First-principles data

[PET-OMAD-S (machine-learned potential)] Ta2NbC3 (P-6m2): Hill shear modulus = 122.8 GPa, modulus of elasticity (Hill average) = 319.3 GPa, single-crystal elastic constant C11 = 431.6 GPa, single-crystal elastic constant C12 = 148.5 GPa, single-crystal elastic constant C13 = 165.2 GPa, single-crystal elastic constant C33 = 614.6 GPa
[MACE-MPA-0 (machine-learned potential)] lithium platinum copper oxide (LiPt₂CuO₆) (R32): Hill shear modulus = 47.68 GPa, modulus of elasticity (Hill average) = 130.0 GPa, single-crystal elastic constant C11 = 261.0 GPa, single-crystal elastic constant C12 = 167.6 GPa, single-crystal elastic constant C13 = 122.8 GPa, single-crystal elastic constant C33 = 162.5 GPa